Computed values

| Formula | Symmetry | System | Method | E_vac − E_F [eV] |
|---|---|---|---|---|
| Nb3Ru (001) surface | Cmcm | film thickness 4.5 Å | LDA | 4.2 |